According to r2SCAN+rVV10, NaKGe2Br6 [#15] has a size of the Na NMR quadrupolar coupling CQ of 1.92 MHz, a highest Na NQR frequency of 1.02 MHz, an EFG tensor eigenvalue Vzz for Ge of -6.83 ×10²¹ V/m², a η of the EFG at Ge of 0.26, a size of the Ge NMR quadrupolar coupling CQ of 32.4 MHz and a highest Ge NQR frequency of 5.37 MHz.